Calculated properties

Compound	Symmetry	Case	Method	Result
In₃Al₃NP₅	P3m1	+1% uniaxial strain along [1-100]	rMS-RPBEl	E(ε) − E(0) 0.584 meV atom⁻¹; stress along the uniaxial loading direction (positive for tension) 1.023 GPa
1T-HfSe2	P-3m1	-2% uniaxial strain along [0001]	PET-OMat-S+D3(BJ) (machine-learned potential)	E(ε) − E(0) 1.696 meV atom⁻¹; stress along the uniaxial loading direction (positive for tension) -1.151 GPa
Al₂BPAs₂	P3m1	-1% biaxial strain in the (0001) plane	DFT (PBEsol)	E(ε) − E(0) 2.069 meV atom⁻¹; average in-plane stress (tensile positive) -1.740 GPa
CaSn₂Se₃	Immm	+2.25% shear strain between [001] and [010]	DFT (PBEsol)	E(ε) − E(0) 0.706 meV atom⁻¹; tangential stress 0.381 GPa
PbSe₂	Pa3̄	+2.4% biaxial strain in the (111) plane	GFN1-xTB (tight binding)	E(ε) − E(0) 6.756 meV atom⁻¹; average in-plane stress (tensile positive) 1.726 GPa
Li3NbO4	I4/mmm	+1.5% biaxial strain in the (110) plane	DFT (PBEsol)	E(ε) − E(0) 2.813 meV atom⁻¹; average in-plane stress (tensile positive) 3.323 GPa
MgZnO2	P3m1	-2% biaxial strain in the (0001) plane	SCAN	E(ε) − E(0) 6.993 meV atom⁻¹; average in-plane stress (tensile positive) -4.653 GPa
Hf2Ti2SSe7	P3m1	+2% biaxial strain in the (0001) plane, other dimensions held	r2SCAN+D3(BJ)	E(ε) − E(0) 8.261 meV atom⁻¹; average in-plane stress (tensile positive) 2.795 GPa
BeCdSn2SbAs3	Cm	-3.6% biaxial strain in the (001) plane, other dimensions held	DFT (PBEsol)	E(ε) − E(0) 29.84 meV atom⁻¹; average in-plane stress (tensile positive) -5.515 GPa
PtSeSO₈	Cm	+1.6% biaxial strain in the (010) plane	rev-vdW-DF2	E(ε) − E(0) 1.190 meV atom⁻¹; average in-plane stress (tensile positive) 0.725 GPa
Al₂CS	P4̄m2	+6.75% shear strain between [001] and [110]	PET-OMat-S (machine-learned potential)	E(ε) − E(0) 17.37 meV atom⁻¹; tangential stress 5.381 GPa
BaSrMgB₂S₆	Cm	+2% biaxial strain in the (100) plane	r2SCAN meta-GGA	E(ε) − E(0) 5.729 meV atom⁻¹; average in-plane stress (tensile positive) 2.015 GPa
beta-MoB	Cmcm	-0.8% biaxial strain in the (001) plane	MACE-MPA-0 (machine-learned potential)	E(ε) − E(0) 2.980 meV atom⁻¹; average in-plane stress (tensile positive) -5.829 GPa
Mg2STe	P3m1	-3% uniaxial strain along [0001], other dimensions held	r2SCAN meta-GGA	E(ε) − E(0) 5.843 meV atom⁻¹; stress along the uniaxial loading direction (positive for tension) -2.233 GPa
Ga₃P₂As	P3m1	+3% biaxial strain in the (0001) plane	DFT (PBEsol)	E(ε) − E(0) 19.12 meV atom⁻¹; average in-plane stress (tensile positive) 4.887 GPa
CsNaPdH2	I4mm	+1.5% biaxial strain in the (001) plane, other dimensions held	DFT-LDA	E(ε) − E(0) 1.357 meV atom⁻¹; average in-plane stress (tensile positive) 0.692 GPa
shirokshinite (KNaMg₂Si₄O₁₀F₂)	-	-3% uniaxial strain along [100]	PET-MAD-S 1.6 (machine-learned potential)	E(ε) − E(0) 6.870 meV atom⁻¹; stress along the uniaxial loading direction (positive for tension) -6.054 GPa
3R-MoSe₂	-	-1% uniaxial strain along [11-20]	rVV10	E(ε) − E(0) 1.001 meV atom⁻¹; stress along the uniaxial loading direction (positive for tension) -1.522 GPa
Rb2HgO2	I4/mmm	-1% biaxial strain in the (110) plane	DFT (PBEsol)	E(ε) − E(0) 1.324 meV atom⁻¹; average in-plane stress (tensile positive) -0.795 GPa
ZnGaAlS₂O₂	C2	+1% biaxial strain in the (001) plane	DFT (PBEsol)	E(ε) − E(0) 1.676 meV atom⁻¹; average in-plane stress (tensile positive) 1.633 GPa
ordered Hg₀.₂Zn₀.₈S	I4̄	+1.6% biaxial strain in the (001) plane, other dimensions held	r2SCAN+SOC	E(ε) − E(0) 5.115 meV atom⁻¹; average in-plane stress (tensile positive) 2.400 GPa
trirutile-type MgTa₂O₆	-	+1.6% uniaxial strain along [110]	DFT (PBEsol)	E(ε) − E(0) 3.141 meV atom⁻¹; stress along the uniaxial loading direction (positive for tension) 5.459 GPa
Ag₂CdSiSe₄	I4̄2m	+0.5% uniaxial strain along [001]	r2SCAN meta-GGA	E(ε) − E(0) 0.061 meV atom⁻¹; stress along the uniaxial loading direction (positive for tension) 0.151 GPa
Ga₃AlP₂Sb₂	Cmm2	+1.5% uniaxial strain along [001]	BLYP	E(ε) − E(0) 1.266 meV atom⁻¹; stress along the uniaxial loading direction (positive for tension) 1.010 GPa
CsKPdGe₂	P6̄m2	+2% biaxial strain in the (10-10) plane	DFT (PBEsol)	E(ε) − E(0) 8.072 meV atom⁻¹; average in-plane stress (tensile positive) 1.508 GPa
Y₁₀PN	P2/m	+3% biaxial strain in the (001) plane, other dimensions held	PET-OMat-S (machine-learned potential)	E(ε) − E(0) 17.90 meV atom⁻¹; average in-plane stress (tensile positive) 3.160 GPa
Mg₂SnPbS₂Se₂	Cm	+2% uniaxial strain along [001], other dimensions held	DFT (PBEsol)	E(ε) − E(0) 2.301 meV atom⁻¹; stress along the uniaxial loading direction (positive for tension) 1.603 GPa
Ca2BiBr	R-3m	+2% uniaxial strain along [0001], other dimensions held	r2SCAN+SOC	E(ε) − E(0) 1.437 meV atom⁻¹; stress along the uniaxial loading direction (positive for tension) 0.694 GPa
Pt₃TeS₅	Cm	-1.5% uniaxial strain along [010]	r2SCAN+D3(BJ)	E(ε) − E(0) 1.924 meV atom⁻¹; stress along the uniaxial loading direction (positive for tension) -2.109 GPa
GaAl₂N₂P	Cm	-1.2% biaxial strain in the (100) plane	PET-OMat-S (machine-learned potential)	E(ε) − E(0) 3.363 meV atom⁻¹; average in-plane stress (tensile positive) -3.382 GPa
GaCl	C2/m	+1.2% shear strain between [100] and [010]	optPBE-vdW	E(ε) − E(0) 0.140 meV atom⁻¹; tangential stress 0.134 GPa
B₂PSb	R3m	+4.5% biaxial strain in the (11-20) plane, other dimensions held	r2SCAN meta-GGA	E(ε) − E(0) 57.51 meV atom⁻¹; average in-plane stress (tensile positive) 12.54 GPa